Computed values

[rVV10] ZrTeS4 (C2/m), sheet, 3 layers: hole effective mass (harmonic mean over directions) = 0.229 mₑ
[r²SCAN] HgMg2Se2Te (P3m1): hole effective mass (harmonic mean over directions) = 0.242 mₑ
[PBEsol+D3(BJ)] 3R-Lu2CCl2, sheet, 1 layer: hole effective mass (harmonic mean over directions) = 0.673 mₑ
[r²SCAN+D4] CdZn4S5 (Imm2): hole effective mass (harmonic mean over directions) = 0.471 mₑ
[PBEsol] SrPbSe2 (P4/mmm): hole effective mass (harmonic mean over directions) = 0.128 mₑ, shear modulus (VRH average) = 27.18 GPa, E_VRH = 68.97 GPa, elastic modulus C11 = 86.70 GPa, elastic modulus C12 = 47.14 GPa
[PBEsol] CsInBr2 (C2/c): hole effective mass (harmonic mean over directions) = 0.682 mₑ
[vdW-DF2] Ga2SeS (Imm2), sheet, 1 layer (remark: doubtful): hole effective mass (harmonic mean over directions) = 2.915 mₑ
[r²SCAN+rVV10] Pb2Sn2Se2STe (Amm2): hole effective mass (harmonic mean over directions) = 0.146 mₑ
[r²SCAN+D3(BJ)] HfPt2S2Se4 (C2/m), sheet, 1 layer: hole effective mass (harmonic mean over directions) = 0.880 mₑ
[HSE12s] BaSr2Te2S (C2/c): hole effective mass (harmonic mean over directions) = 0.427 mₑ, shear modulus (VRH average) = 22.89 GPa, E_VRH = 56.88 GPa, largest normal-mode wavenumber at the simulation cell's Brillouin-zone center = 211.3 cm^-1, mixing energy relative to BaSr2S3 and BaSr2Te3 in the C2/c structure = 45.03 meV/atom, ν (Hill average) = 0.243
[r²SCAN] Na3LiH4Se4 (P2): hole effective mass (harmonic mean over directions) = 1.196 mₑ, shear modulus (VRH average) = 3.41 GPa, E_VRH = 9.42 GPa, largest normal-mode wavenumber at the simulation cell's Brillouin-zone center = 2378 cm^-1, ν (Hill average) = 0.383, polycrystalline longitudinal elastic wave velocity v_l = 2.751 km s⁻¹
[HISS+SOC] In8Ga4Sb5P7 (C2): hole effective mass (harmonic mean over directions) = 0.134 mₑ
[PBEsol] ScNbPt2Sn2 (Pmn2_1): hole effective mass (harmonic mean over directions) = 0.861 mₑ, shear modulus (VRH average) = 64.17 GPa, E_VRH = 167.8 GPa, ν (Hill average) = 0.307, polycrystalline longitudinal elastic wave velocity v_l = 4.720 km s⁻¹
[vdW-DF2] Mg2Cd5HgS8 (Fmm2): hole effective mass (harmonic mean over directions) = 0.330 mₑ, mixing energy relative to MgCd3S4 and MgHg3S4 in the P-4m2 structure = 0.601 meV/atom
[r²SCAN+D3(BJ)] HfSSe (C2/m), sheet, 5 layers: hole effective mass (harmonic mean over directions) = 0.213 mₑ
[PBEsol] Li2TeF6 (P312): hole effective mass (harmonic mean over directions) = 2.144 mₑ, shear modulus (VRH average) = 15.02 GPa, E_VRH = 39.89 GPa, elastic modulus C11 = 71.03 GPa, elastic modulus C12 = 32.52 GPa, elastic modulus C13 = 23.10 GPa
[PBEsol] Sr2Y2O5 (C2/m) (remark: doubtful): hole effective mass (harmonic mean over directions) = 1.288 mₑ
[HSE06+D3] ScSe2 (P-1), sheet, 1 layer (remark: doubtful): hole effective mass (harmonic mean over directions) = 0.861 mₑ
[PBEsol] ScAl2In3N6 (P31m): hole effective mass (harmonic mean over directions) = 0.554 mₑ, shear modulus (VRH average) = 64.48 GPa, E_VRH = 170.1 GPa, largest normal-mode wavenumber at the simulation cell's Brillouin-zone center = 682.6 cm^-1, mixing energy relative to AlInN2 and ScInN2 in the P3m1 structure = -8.797 meV/atom, ν (Hill average) = 0.319
[MS-B86bl] In2Al4Te5Se (Cm): hole effective mass (harmonic mean over directions) = 0.762 mₑ
[PBEsol] LaHS2 (P21/m) (remark: doubtful): hole effective mass (harmonic mean over directions) = 0.709 mₑ
[mBJ] InGa2Al3SbP5 (R3): hole effective mass (harmonic mean over directions) = 0.382 mₑ
[PBEsol] ScAl2B3N6 (P31m) (remark: doubtful): hole effective mass (harmonic mean over directions) = 2.294 mₑ
[PBEsol] Sr2MoW3S12 (C2) (remark: doubtful): hole effective mass (harmonic mean over directions) = 1.075 mₑ